Computed values

| crystal | space group | case | theory | remark | theoretical energy band gap [eV] |
|---|---|---|---|---|---|
| Pb2FeTaO6 (lead iron tantalum oxide) | Pmm2, orthorhombic | biaxial ε∥ = +1%, (010) plane | DFT (PBEsol) | not the ground state | 0.00 |